Ag5 Mg4 (P63/mcm, #193) was studied in r²SCAN, where its DOS at E_F equals 0.27 per eV per atom.
Br2 Cu3 F6 Ge1 (C2/m, #12) was studied in r2SCAN+U, where its DOS at E_F equals 0.19 per eV per atom.
Mg5RhAu2In2 (P4/mbm) was studied in r²SCAN, where its DOS at E_F equals 0.35 per eV per atom.
Within r²SCAN, Ag2 Y6 Zn1 (Immm, #71) is found to have a DOS at E_F of 0.94 per eV per atom.
Within r²SCAN, La1 Mg2 Ni1 (Cmcm, #63) is found to have a DOS at E_F of 0.61 per eV per atom.
Within r²SCAN, Eu1 O6 Rh1 Te1 (P-31c, #163) is found to have a DOS at E_F of 0.35 per eV per atom.
Within r²SCAN, Ba2 In1 Zn2 (C2/m, #12) is found to have a DOS at E_F of 0.75 per eV per atom.
Within r²SCAN, Fe2IrGa (P4/mmm) is found to have a DOS at E_F of 0.48 per eV per atom.
Ga1 Si1 Y2 (P21/m, #11) was studied in r²SCAN, where its DOS at E_F equals 0.37 per eV per atom.
Within r2SCAN+rVV10, Na3 Pa1 Pu2 Se6 (C2/m, #12) is found to have a DOS at E_F of 0.70 per eV per atom.
Ag1 Se2 Te3 Y6 (C2/m, #12) was studied in r2SCAN+rVV10, where its DOS at E_F equals 0.40 per eV per atom.
Within r²SCAN, B4 Co4 Sr1 (P42/n, #86) is found to have a DOS at E_F of 0.32 per eV per atom.
Bi1 Mg5 Y6 (Immm, #71) was studied in r²SCAN, where its DOS at E_F equals 0.69 per eV per atom.
Ge4 Hf2 Ni4 Zr1 (Immm, #71) was studied in r²SCAN, where its DOS at E_F equals 0.27 per eV per atom.
Al1 La3 Zn1 (Cmcm, #63) was studied in r²SCAN, where its DOS at E_F equals 0.68 per eV per atom.
Within r²SCAN, Au1 Ga1 V4 (Cmmm, #65) is found to have a DOS at E_F of 0.92 per eV per atom.